First-principles data

TM run on Pd2AsSe (P21/c), (001) surface, 8.5 Å film finished: electronic DOS in a window of about ±0.2 eV centered on the Fermi energy = 0.463 states/eV per atom
DFT-PBEsol run on Pd2Nb(1 1 0) slab (No. 139), 4.7 Å film finished: electronic DOS in a window of about ±0.2 eV centered on the Fermi energy = 0.923 states/eV per atom
r2SCAN+SOC run on IrPdSi2 (Pmc21) finished: electronic DOS in a window of about ±0.2 eV centered on the Fermi energy = 0.190 states/eV per atom
rev-vdW-DF2 run on AgSr4(0 0 1) slab (No. 87), 4.0 Å film (remark: doubtful) finished: electronic DOS in a window of about ±0.2 eV centered on the Fermi energy = 0.681 states/eV per atom
vdW-DF-cx run on Ru3V (No. 221) finished: electronic DOS in a window of about ±0.2 eV centered on the Fermi energy = 1.176 states/eV per atom, mean magnitude of the group velocity on the Fermi surface = 4.426 10⁵ m/s
SOGGA run on Rh5RuY6(0 1 0) slab (No. 65), 14.3 Å film finished: electronic DOS in a window of about ±0.2 eV centered on the Fermi energy = 0.597 states/eV per atom
mBEEF run on TiZnGa (P63/mmc), (11-20) surface, 8.4 Å film finished: electronic DOS in a window of about ±0.2 eV centered on the Fermi energy = 0.638 states/eV per atom
DFT-PBEsol run on Cr4W (No. 87) finished: electronic DOS in a window of about ±0.2 eV centered on the Fermi energy = 0.693 states/eV per atom, G_VRH = 125.6 GPa, aggregate Young's modulus Y (VRH) = 328.4 GPa, elastic stiffness constant C11 = 468.3 GPa, elastic stiffness constant C12 = 218.3 GPa, elastic stiffness constant C13 = 169.2 GPa
rev-vdW-DF2 run on In3Ir2, (0001) surface slab, about 11 Å thick finished: electronic DOS in a window of about ±0.2 eV centered on the Fermi energy = 0.546 states/eV per atom
DFT-PBEsol run on TiPt2Ga (P63/mmc), (10-10) surface, 3.6 Å film finished: electronic DOS in a window of about ±0.2 eV centered on the Fermi energy = 1.147 states/eV per atom
DFT-PBEsol run on Ga5Co2Ba(1 0 0) slab (No. 71), 6.1 Å film finished: electronic DOS in a window of about ±0.2 eV centered on the Fermi energy = 0.632 states/eV per atom
DFT-r2SCAN run on Al2ZnAu2 (No. 59) finished: electronic DOS in a window of about ±0.2 eV centered on the Fermi energy = 0.223 states/eV per atom